Relaxed structures from a DFT study of the ligand transfer F* + GaCl3 → Cl* + GaFCl2, which hands Cl to a top Hf atom (originally bonded to 6 F) on HfF4(100)

They can include metastable forms and reference structures, such as a clean host or a free molecule. Learned potentials proposed many of the starting structures, and made any amorphous part.

A slab (Cl3F128GaHf32), relaxed in r2SCAN+rVV10 with the first 54 atoms held:
164
Lattice="12.5099 0 0 -3.1301 12.1119 0 0 0 30" pbc="T T F"
F 6.862 3.337 6
F -0.847 4.198 6.009
F -0.958 9.393 6
F 3.844 10.254 6.009
F 12.185 1.041 6.611
F 3.534 3.062 6.595
F 4.365 7.097 6.611
F 8.224 9.118 6.595
F 9.27 5.714 6.898
F 1.45 11.769 6.898
F 7.005 0.626 7.086
F -0.815 6.682 7.086
F 9.272 3.13 7.294
F 1.452 9.186 7.294
Hf 7.364 2.529 7.61
Hf 10.753 4.718 7.566
Hf -0.456 8.585 7.61
Hf 2.933 10.774 7.566
F 1.586 2.205 8.095
F 6.276 8.261 8.095
F 4.196 5.037 8.199
F 8.885 11.093 8.199
F 5.468 2.561 8.308
F 10.158 8.617 8.308
F 11.482 2.902 8.389
F 3.661 8.958 8.389
Hf -0.117 1.059 8.47
Hf 3.429 3.119 8.461
Hf 4.573 7.115 8.47
Hf 8.118 9.175 8.461
F 7.421 4.031 8.985
F -0.319 5.206 9.028
F -0.399 10.087 8.985
F 4.371 11.262 9.028
F 1.973 4.347 9.243
F 6.662 10.404 9.243
F 10.512 0.708 9.254
F 3.602 1.217 9.28
F 8.157 1.512 9.276
F 6.129 6.044 9.302
F 2.691 6.764 9.254
F 8.292 7.274 9.28
F 0.337 7.568 9.277
F -1.691 12.1 9.302
F 9.638 5.04 9.384
F 1.818 11.096 9.384
F 0.243 1.979 10.409
F 4.248 3.604 10.396
Hf 7.881 5.522 10.368
Hf 1.084 5.927 10.354
F 4.932 8.034 10.409
F 8.938 9.661 10.396
Hf 0.06 11.578 10.368
Hf 5.774 11.983 10.354
F 7.161 0.313 11.422
F 0.614 4.201 11.449
F 6.289 4.601 11.412
F 2.782 5.401 11.412
F -0.666 6.356 11.411
F -1.538 10.657 11.41
F 7.468 11.458 11.416
F 4.664 0.404 11.494
F 2.288 0.923 11.518
F 9.435 1.513 11.518
F 8.667 3.91 11.459
F 9.353 6.437 11.515
F 6.981 6.983 11.518
F 1.621 7.564 11.522
F 0.831 9.97 11.465
F 5.301 10.26 11.454
F 0.004 0.389 12.349
Hf 0.918 2.272 12.337
Hf 4.386 4.43 12.312
F 4.694 6.45 12.345
Hf 5.605 8.326 12.333
Hf 9.076 10.483 12.309
F 2.789 3.082 12.368
F 7.471 9.143 12.37
F 5.172 2.575 12.734
F 11.424 2.568 12.716
F 3.606 8.631 12.704
F 9.855 8.625 12.733
F 2.501 10.813 13.045
Hf 5.947 0.714 13.112
F 7.557 2.059 13.129
Hf 9.431 2.873 13.123
F 10.351 4.751 13.084
Hf 10.661 6.768 13.117
F -0.268 8.125 13.073
Hf 1.613 8.924 13.127
F 0.9 3.623 13.924
F 5.699 4.771 13.919
F 5.581 9.673 13.937
F -2.118 10.809 13.919
F 4.445 11.818 13.948
F 4.005 0.499 13.979
F 9.734 0.965 14.006
F 1.615 1.218 14.03
F 8.092 4.212 13.981
F 3.177 4.92 13.967
F -0.204 5.795 13.951
F 8.732 6.596 14.012
F 6.305 7.277 14.036
F 0.263 10.209 14.049
F 7.867 10.97 13.976
F 1.913 7.059 14.051
F 6.043 1.431 15.039
F -1.711 7.523 15.047
F 2.401 9.294 15.024
F 10.158 3.177 15.052
Hf 1.447 5.262 15.096
Hf 7.166 5.685 15.09
Hf 6.102 11.339 15.051
Hf -0.671 11.731 15.096
F 2.309 3.648 16.037
F 7.057 9.69 15.983
F 8.306 0.793 16.114
F 6.764 3.889 16.141
F -0.185 4.408 16.136
F -2.461 12.098 16.121
F 8.916 5.206 16.193
F 5.413 5.98 16.181
F 0.516 6.803 16.198
F -1.122 9.972 16.217
F 4.586 10.454 16.212
F 1.071 11.251 16.206
F 2.828 1.157 16.417
F 2.818 6.052 16.441
F 7.527 7.215 16.422
F 7.433 12.074 16.471
Hf 6.866 2.004 16.98
Hf 10.459 4.103 16.986
Hf -0.917 8.053 16.983
Hf 2.652 10.15 16.976
F 11.496 2.256 17.147
F 4.871 2.457 17.121
F 3.569 8.283 17.106
F 9.552 8.401 17.126
F 0.955 8.964 17.246
F 6.198 0.054 17.295
F 8.784 2.898 17.268
F 10.894 6.116 17.35
Hf 12.022 0.434 17.834
Hf 7.622 8.863 17.754
Hf 2.86 2.661 17.88
Hf 4.268 6.498 17.865
F 3.819 4.507 18.117
F 5.806 7.881 18.078
F 8.979 10.535 18.081
F 1.289 1.135 18.383
F 1.364 3.692 18.473
F 6.568 10.247 18.532
F 6.888 2.082 18.848
F -0.979 8.247 18.848
F 2.743 10.09 18.843
F 10.541 4.029 18.854
Cl 6.277 5.291 19.201
F 3.317 6.857 19.434
F 8.135 7.823 19.399
F 11.135 0.645 19.465
F 3.607 1.997 19.471
Ga 7.233 6.671 20.715
Cl 5.808 7.987 21.521
Cl 8.811 5.692 21.677

A slab (Cl3F128GaHf32), relaxed in r2SCAN+rVV10 with the first 54 atoms held:
164
Lattice="12.5099 0 0 -3.1301 12.1119 0 0 0 30" pbc="T T F"
F 6.862 3.337 6
F -0.847 4.198 6.009
F -0.958 9.393 6
F 3.844 10.254 6.009
F 12.185 1.041 6.611
F 3.534 3.062 6.595
F 4.365 7.097 6.611
F 8.224 9.118 6.595
F 9.27 5.714 6.898
F 1.45 11.769 6.898
F 7.005 0.626 7.086
F -0.815 6.682 7.086
F 9.272 3.13 7.294
F 1.452 9.186 7.294
Hf 7.364 2.529 7.61
Hf 10.753 4.718 7.566
Hf -0.456 8.585 7.61
Hf 2.933 10.774 7.566
F 1.586 2.205 8.095
F 6.276 8.261 8.095
F 4.196 5.037 8.199
F 8.885 11.093 8.199
F 5.468 2.561 8.308
F 10.158 8.617 8.308
F 11.482 2.902 8.389
F 3.661 8.958 8.389
Hf -0.117 1.059 8.47
Hf 3.429 3.119 8.461
Hf 4.573 7.115 8.47
Hf 8.118 9.175 8.461
F 7.421 4.031 8.985
F -0.319 5.206 9.028
F -0.399 10.087 8.985
F 4.371 11.262 9.028
F 1.973 4.347 9.243
F 6.662 10.404 9.243
F 10.512 0.708 9.254
F 3.602 1.217 9.28
F 8.157 1.512 9.276
F 6.129 6.044 9.302
F 2.691 6.764 9.254
F 8.292 7.274 9.28
F 0.337 7.568 9.277
F -1.691 12.1 9.302
F 9.638 5.04 9.384
F 1.818 11.096 9.384
F 0.243 1.979 10.409
F 4.248 3.604 10.396
Hf 7.881 5.522 10.368
Hf 1.084 5.927 10.354
F 4.932 8.034 10.409
F 8.938 9.661 10.396
Hf 0.06 11.578 10.368
Hf 5.774 11.983 10.354
F 7.161 0.308 11.418
F 6.286 4.599 11.424
F 2.773 5.399 11.428
F -0.67 6.371 11.4
F -1.535 10.653 11.41
F 7.468 11.454 11.408
F 4.668 0.403 11.496
F 2.286 0.917 11.519
F 9.438 1.511 11.52
F 8.672 3.913 11.455
F 0.602 4.207 11.457
F 9.351 6.442 11.506
F 6.975 6.974 11.529
F 1.616 7.568 11.513
F 0.842 9.971 11.458
F 5.302 10.257 11.45
F 0 0.393 12.34
Hf 0.913 2.275 12.334
F 2.781 3.079 12.34
Hf 4.384 4.427 12.319
Hf 5.603 8.325 12.334
Hf 9.073 10.484 12.306
F 4.683 6.447 12.353
F 7.471 9.136 12.372
F 11.423 2.574 12.726
F 3.603 8.634 12.697
F 9.859 8.628 12.733
F 5.166 2.58 12.752
Hf 5.957 0.713 13.109
F 7.55 2.069 13.105
Hf 9.426 2.873 13.126
F 10.346 4.756 13.093
Hf 10.66 6.769 13.108
F -0.265 8.129 13.093
Hf 1.615 8.924 13.123
F 2.513 10.811 13.058
F -0.178 5.794 13.902
F 5.568 9.674 13.925
F -2.129 10.82 13.914
F 4.024 0.525 13.976
F 9.718 0.975 14.02
F 1.618 1.218 14.016
F 0.914 3.604 13.95
F 8.081 4.222 13.971
F 3.172 4.838 14.002
F 5.679 4.791 13.95
F 8.71 6.602 13.987
F 1.941 7.04 14.011
F 0.264 10.247 13.997
F 7.857 10.983 13.954
F 4.452 11.828 13.954
F 6.268 7.278 14.061
F 6.081 1.436 15.04
F -1.715 7.466 15.04
F 2.352 9.273 15.043
F 10.132 3.185 15.053
Hf 1.436 5.282 15.084
Hf 7.172 5.705 15.093
Hf 6.108 11.317 15.065
Hf -0.664 11.738 15.066
F 7.044 9.723 15.974
F 6.795 3.883 16.134
F -0.237 4.472 16.109
F -2.412 12.109 16.133
F 8.329 0.759 16.163
F 2.106 3.67 16.242
F 8.917 5.211 16.185
F 0.528 6.839 16.176
F -1.097 9.973 16.154
F 4.532 10.444 16.194
F 1.073 11.287 16.185
F 5.441 5.928 16.32
F 2.864 6.035 16.336
F 2.863 1.201 16.364
F 7.555 7.218 16.396
F 7.475 12.108 16.436
Hf 6.904 2.008 16.966
F 4.876 2.468 17.031
Hf 10.45 4.119 16.979
Hf -0.941 8.068 16.98
F 9.561 8.474 17.035
Hf 2.618 10.185 16.988
F 11.503 2.288 17.089
F 3.468 8.311 17.217
F 6.19 0.09 17.32
F 8.799 2.888 17.291
F 0.916 9.014 17.26
F 10.887 6.135 17.372
Hf 12.028 0.46 17.806
Hf 7.648 8.859 17.82
Hf 2.993 2.625 17.86
Hf 4.271 6.538 17.878
F 5.777 7.954 17.908
F 3.901 4.476 18.07
F 9.034 10.594 18.108
F 1.26 1.356 18.272
F 6.601 10.318 18.509
F 6.804 2.215 18.823
F 10.607 4.009 18.84
F -1.011 8.28 18.84
F 2.671 10.165 18.862
F 1.658 3.727 18.988
F 3.703 1.655 19.296
Cl 2.09 6.772 19.268
F 8.158 7.91 19.359
F 11.212 0.772 19.457
F 5.081 6.18 19.533
Ga 1.745 4.905 20.529
Cl -0.19 5.042 21.314
Cl 3.454 4.218 21.531

A slab (Cl3F128GaHf32), relaxed in r2SCAN+rVV10 with the first 54 atoms held:
164
Lattice="12.5099 0 0 -3.1301 12.1119 0 0 0 30" pbc="T T F"
F 6.862 3.337 6
F -0.847 4.198 6.009
F -0.958 9.393 6
F 3.844 10.254 6.009
F 12.185 1.041 6.611
F 3.534 3.062 6.595
F 4.365 7.097 6.611
F 8.224 9.118 6.595
F 9.27 5.714 6.898
F 1.45 11.769 6.898
F 7.005 0.626 7.086
F -0.815 6.682 7.086
F 9.272 3.13 7.294
F 1.452 9.186 7.294
Hf 7.364 2.529 7.61
Hf 10.753 4.718 7.566
Hf -0.456 8.585 7.61
Hf 2.933 10.774 7.566
F 1.586 2.205 8.095
F 6.276 8.261 8.095
F 4.196 5.037 8.199
F 8.885 11.093 8.199
F 5.468 2.561 8.308
F 10.158 8.617 8.308
F 11.482 2.902 8.389
F 3.661 8.958 8.389
Hf -0.117 1.059 8.47
Hf 3.429 3.119 8.461
Hf 4.573 7.115 8.47
Hf 8.118 9.175 8.461
F 7.421 4.031 8.985
F -0.319 5.206 9.028
F -0.399 10.087 8.985
F 4.371 11.262 9.028
F 1.973 4.347 9.243
F 6.662 10.404 9.243
F 10.512 0.708 9.254
F 3.602 1.217 9.28
F 8.157 1.512 9.276
F 6.129 6.044 9.302
F 2.691 6.764 9.254
F 8.292 7.274 9.28
F 0.337 7.568 9.277
F -1.691 12.1 9.302
F 9.638 5.04 9.384
F 1.818 11.096 9.384
F 0.243 1.979 10.409
F 4.248 3.604 10.396
Hf 7.881 5.522 10.368
Hf 1.084 5.927 10.354
F 4.932 8.034 10.409
F 8.938 9.661 10.396
Hf 0.06 11.578 10.368
Hf 5.774 11.983 10.354
F 7.159 0.323 11.426
F 8.682 3.904 11.448
F 6.29 4.595 11.41
F 2.777 5.397 11.417
F -0.672 6.355 11.402
F 5.294 10.265 11.45
F -1.537 10.66 11.408
F 7.469 11.46 11.411
F 4.669 0.408 11.491
F 2.291 0.927 11.515
F 9.426 1.513 11.522
F 0.608 4.201 11.452
F 9.348 6.425 11.524
F 6.979 6.98 11.518
F 1.621 7.558 11.529
F 0.832 9.975 11.47
F 0.005 0.391 12.347
Hf 0.915 2.274 12.339
Hf 4.384 4.431 12.315
F 4.688 6.451 12.337
Hf 5.603 8.329 12.327
Hf 9.077 10.484 12.309
F 2.786 3.085 12.369
F 7.467 9.145 12.362
F 11.419 2.564 12.738
F 3.603 8.628 12.701
F 9.858 8.625 12.72
F 5.167 2.574 12.754
F 2.504 10.809 13.037
Hf 5.947 0.707 13.106
Hf 9.421 2.873 13.125
F 10.363 4.749 13.117
Hf 10.668 6.771 13.112
F -0.265 8.133 13.056
Hf 1.616 8.923 13.136
F 7.546 2.066 13.156
F 0.899 3.62 13.935
F 8.085 4.265 13.914
F 5.688 4.788 13.908
F -0.178 5.805 13.93
F 5.566 9.678 13.924
F -2.11 10.808 13.916
F 4.02 0.497 13.98
F 9.722 0.955 13.996
F 1.626 1.217 14.02
F 3.167 4.912 13.985
F 8.747 6.626 14.026
F 6.304 7.288 14.025
F 7.867 10.971 13.962
F 4.428 11.82 13.967
F 1.922 7.067 14.076
F 0.273 10.207 14.067
F -1.679 7.529 15.027
F 2.412 9.298 15.035
F 6.047 1.419 15.071
F 10.062 3.154 15.086
Hf 1.435 5.266 15.106
Hf 7.171 5.709 15.073
Hf 6.108 11.321 15.059
Hf -0.672 11.737 15.1
F 6.778 3.828 16.027
F 7.039 9.719 15.975
F 0.664 0.006 16.107
F 8.298 0.824 16.115
F 2.254 3.639 16.077
F -0.23 4.414 16.122
F 8.875 5.179 16.199
F 5.41 5.954 16.159
F 0.511 6.795 16.219
F -1.099 10.006 16.232
F 4.55 10.477 16.221
F 1.114 11.286 16.208
F 10.559 0.001 16.442
F 2.828 1.167 16.4
F 7.519 7.221 16.412
F 2.816 6.017 16.481
Hf 6.839 2.008 16.93
F 4.866 2.49 17.05
Hf 10.43 4.106 16.998
Hf -0.941 8.064 16.982
F 9.556 8.449 17.04
Hf 2.643 10.15 16.997
F 11.457 2.274 17.133
F 3.524 8.264 17.169
F 0.944 8.977 17.24
F 10.855 6.121 17.321
F 6.225 0.103 17.39
F 8.697 2.899 17.388
Hf 11.995 0.436 17.826
Hf 7.637 8.847 17.827
Hf 2.864 2.654 17.881
Hf 4.302 6.472 17.866
F 5.79 7.868 18.077
F 8.997 10.568 18.093
F 3.884 4.47 18.169
F 1.246 1.195 18.346
F 6.547 10.293 18.47
F 1.453 3.71 18.608
F -0.991 8.231 18.844
F 6.655 2.279 18.917
F 10.567 4.046 18.858
Cl 6.591 5.345 18.922
F 2.705 10.125 18.866
F 3.673 1.7 19.29
F 11.084 0.714 19.434
F 8.224 8.049 19.424
F 3.516 6.79 19.531
Ga 6.613 3.616 20.373
Cl 8.513 3.335 21.207
Cl 4.804 3.559 21.43
